[r²SCAN] δ-NiIn (space group Pm-3m), (110) surface: adsorption energy of H2O by r2SCAN = -0.24 eV, adsorption energy of NH3 by r2SCAN = -0.47 eV, adsorption energy of H2O less that of NH3 by r2SCAN = 0.23 eV